First-principles data

[DFT (PBEsol)] trigonal Zr3Mn8Si [P3m1], +1.2% uniaxial strain along [0001]: density of states within about 0.4 eV of the Fermi energy = 1.210 states/eV per atom, degree of spin polarisation around E_F = 1.43 %, maximum site-projected spin moment = 0.739 μB, energy difference ΔE with respect to the unstrained lattice = 1.069 meV/atom, tension-positive uniaxial stress = 2.378 GPa
[DFT (PBEsol)] orthorhombic TiV2NbO8 [Cmm2]: density of states within about 0.4 eV of the Fermi energy = 0.384 states/eV per atom, degree of spin polarisation around E_F = 82.58 %, maximum site-projected spin moment = 1.373 μB
[DFT (LDA)] orthorhombic Nb2MoReS8 [Pmm2]: density of states within about 0.4 eV of the Fermi energy = 0.247 states/eV per atom
[r2SCAN+rVV10] tetragonal ReMoO6 [P4212]: density of states within about 0.4 eV of the Fermi energy = 0.162 states/eV per atom
[LAK] monoclinic MoCr3O8 [P2/m]: density of states within about 0.4 eV of the Fermi energy = 0.270 states/eV per atom, degree of spin polarisation around E_F = 79.46 %, maximum site-projected spin moment = 2.561 μB
[DFT (r2SCAN)] orthorhombic WSnS4 [Imma]: density of states within about 0.4 eV of the Fermi energy = 0.356 states/eV per atom
[r2SCAN+rVV10] Mn3Ni2Si [Fd-3m], +0.5% biaxial strain in the (001) plane: density of states within about 0.4 eV of the Fermi energy = 0.366 states/eV per atom, degree of spin polarisation around E_F = 8.03 %, maximum site-projected spin moment = 3.599 μB
[AM05] Ta3NbNi8 [P3m1], +1.5% shear strain between [0001] and [1-100]: density of states within about 0.4 eV of the Fermi energy = 1.274 states/eV per atom
[TPSS] monoclinic HfZrTiN3 [C2/m], +1% biaxial strain in the (001) plane, other dimensions held: density of states within about 0.4 eV of the Fermi energy = 0.327 states/eV per atom
[DFT (PBEsol)] monoclinic Be5Fe2Al4 [C2/m]: density of states within about 0.4 eV of the Fermi energy = 0.376 states/eV per atom
[r2SCAN+rVV10] orthorhombic ordered ZrS1.5Te0.5 [Pmn21], on the lattice of Mo2S3Te (remark: doubtful): density of states within about 0.4 eV of the Fermi energy = 0.543 states/eV per atom
[DFT (PBE)] Co2Ir [I4/mmm], at 2.5 GPa: density of states within about 0.4 eV of the Fermi energy = 1.309 states/eV per atom, maximum site-projected spin moment = 1.490 μB
[WC] monoclinic Zr2SbSi3 [C2/m]: density of states within about 0.4 eV of the Fermi energy = 0.433 states/eV per atom
[RPBE] tetragonal MnFeNi2 [P4/mmm], -3% biaxial strain in the (001) plane: density of states within about 0.4 eV of the Fermi energy = 0.961 states/eV per atom, maximum site-projected spin moment = 3.059 μB, energy difference ΔE with respect to the unstrained lattice = 15.24 meV/atom, average in-plane stress (σ_xx + σ_yy)/2 (tensile > 0) = -7.176 GPa
[DFT (PBEsol)] PdSe2 [Pa-3], -3% uniaxial strain along [111]: density of states within about 0.4 eV of the Fermi energy = 0.556 states/eV per atom, energy difference ΔE with respect to the unstrained lattice = 4.081 meV/atom, tension-positive uniaxial stress = -2.259 GPa
[DFT (LDA)] hexagonal W3AlC2 [P63/mmc]: density of states within about 0.4 eV of the Fermi energy = 0.673 states/eV per atom